DFT-r2SCAN run on Ti3Te4 [C2/m], at 3 GPa finished: atomic volume = 23.3 Å³ per atom
HSE03 run on Ir2As3N [P2_1, #4] finished: theoretical lowest direct bandgap = 0.770 eV
DFT-PBEsol run on CrSrF4 [I4/mcm, #140], magnetic ordering: ferromagnetic finished: formation energy = -3.08 eV/atom
PET-OMat-S (machine-learned potential) run on ZnAu5Ag4 [P2/m, #10] finished: softest optical mode frequency at q = 0 (negative if unstable) = 32.54 cm⁻¹